DFT-r2SCAN run on Sc₂O₂Te in #164 finished: mean atomic volume = 15.9 A^3/atom